First-principles data

rutile TiO2(110) after surface fluorination to a terminal F coverage of 5.2/nm² and a bridging F coverage of 5.2/nm², etch step *TiF + HCl(g) → *TiF-Cl + H (on 1 F) (HCl splitting its H-Cl bond), 1.15 nm² surface cell; r²SCAN+rVV10 (remark: sensitive to the slab's thickness; the path only exchanges a proton, and ends with the molecule whole; the surface is metastable, as it has a lower form); Bader charge of the reacting Ti at the TS: 2.35 e; Bader charge of the reacting O at the TS: -1.17 e; Bader charge of the reacting Cl at the TS: -0.50 e; Bader charge of the reacting H at the TS: 0.57 e
hydroxylated α-Al2O3(0001) slab bearing 15.3 bridging OH per square nanometer of surface, band of the O-H stretch of hydrogen-bonded OH bonded to two Al (the 3rd highest in wavenumber of 3 such; one mode per cell) at the reacting site after the step O-H* + SiMe3Cl → O-SiMe3* + HCl, cell area 1.4 nm²; r²SCAN+rVV10 (remark: such values missed their lab check in r2SCAN+rVV10; the product may have lower forms); harmonic frequency: 3720 cm⁻¹; harmonic wavenumber with deuterium substituted for hydrogen: 2708 cm⁻¹
otherwise H-terminated Si(001)-(2×1), reaction Ge2H6(g) → Ge2H5* + H* (dissociative adsorption; Ge2H5 goes to the Ge atom and H to the Si atom) at the two atoms of one dimer (bare Si and bare Ge), 2.36 nm² surface cell; r²SCAN+rVV10; ZPE shift of the forward reaction barrier, from the adsorbed state: -0.03 eV; ZPE correction to the transition state energy, referenced to the separated reactants: -0.01 eV; zero-point energy correction to the adsorption energy before reaction: 0.02 eV; change in zero-point energy from the separated reactants to the product: 0.05 eV
surface reaction NbBr5(ads) + SiCl3(ads) → NbBr4(ads) + SiBrCl3(ads) on Si-terminated NbSi2(10-12); r²SCAN+rVV10//rev-vdW-DF2 (remark: this method puts whole depositions too far uphill); ΔE_rxn (species adsorbed separately): 0.18 eV
diamond cubic Si (Fd-3m), Ge on Si's site next to interstitial N, charge 0, spin 1/2, about Cs symmetry, nucleus: Si with 1 N at 1.73 Å and 3 Si at 2.29 to 2.66 Å, with the most spin; HSE06 hybrid DFT (remark: the isotropic part lacks core polarization); weakest principal silicon-29 hyperfine coupling: -120 MHz; ²⁹Si hyperfine parameter A2 (principal values ordered by magnitude): -121 MHz; largest-magnitude principal component of A(²⁹Si): -269 MHz
reactant complex (RC) for HfCl4 + C6H5OH → Hf(OC6H5)Cl3 + HCl in the gas phase, singlet; second reactant: a molecular model of a phenolic hydroxyl; surface modeled: an oxidised carbon mask, or a resist; ωB97X-D3(BJ); Hf–Cl distance (bond broken in the reaction): 2.37 Å; Hf-Cl MBO (bond broken on reaction): 0.99; H–O distance (bond broken in the reaction): 0.97 Å; H-O MBO (bond broken on reaction): 0.92; Hf–O distance (bond formed in the reaction): 2.35 Å; Hf-O Mayer bond order (bond formed by the reaction): 0.29
amorphous MoO3 with 4.1 OH per nm² (a model of molybdenum's native oxide), reaction [C4H9O3P]H* + HfCl4 → [C4H9O3P]HfCl3* + HCl at a full inhibitor layer of butylphosphonic acid (bound by BuPO3H2 + OH* → PC4H10O3* + H2O; 3.4 per nm²), 1.46 nm² cell; HSE06-D3(BJ)//r²SCAN+rVV10 (remark: not checked against measurements; a chelated product may be lower; one patch of a glass that a learned potential made); adsorbed-product state energy with respect to the isolated reactants: -1.26 eV; energy of the separated products relative to the separated reactants: -1.09 eV
wurtzite GaN doped with 16.7% B on the cation sites, stress-free, Ga40B8N48 SQS supercell, one configuration; HSE06 on r²SCAN+rVV10 geometries (remark: this method missed its lab check); calculated band gap (counting any defect levels): 3.6 eV
Rh_i in amorphous HfO2, charge state q = +3, lowest-energy site per supercell, averaged over supercells; r2SCAN meta-GGA (remark: a learned potential made the glass); net atomic charge of Rh from Bader analysis: 1.28 e; net magnetic moment (spin): 0 Bohr magnetons
substrate-free Hf0.5Zr0.5O2 film with a thickness of 6 cation layers, cut parallel to the (001) plane of the polar Pca21 crystal, polar axis c, Hf and Zr in alternate planes, at -1.5% biaxial strain, bare, faces named by its polarization as cut; HSE06 on r²SCAN+rVV10 geometries (remark: not checked against measurements; the film left that phase as it relaxed, and what it became depends on the search); surface excess energy per unit area, averaged over both sides and referenced to the equally strained crystal: 1.257 J m-2; ΔE vs. unstrained bulk m-phase (P21/c): 424.9 meV per cation; vacuum level offset ΔE_vac (positive polar face minus negative polar face): 0.00 eV
amorphous oxide with a metal composition of In:Ga:Zn = 2:1:1, O atom (bonded to 1 In and 2 Ga; 3.10 Å from the defect) at an O vacancy (charge 0; the missing O was bonded to 2 In and 2 Zn; nearest metals In at 1.3 Å, In at 1.8 Å, Zn at 2.3 Å, Zn at 2.7 Å and Ga at 3.5 Å); r2SCAN meta-GGA (remark: not checked against measurements; a learned potential made the glass; includes a lasting rearrangement of the glass; with the core hole its sign may differ); O 1s binding energy shift in the initial-state approximation, relative to the O mean in the pristine film: 0.41 eV; change in the atom's initial-state O 1s binding energy on introducing the defect: 0.05 eV
D022 VNi3; r2SCAN meta-GGA (remark: not checked against measurements); open-sheet share of the Fermi surface area: 90 %; Sh,closed/SFS (area ratio, closed hole pockets to total Fermi surface): 8 %; closed electron pocket share of the Fermi surface area: 2 %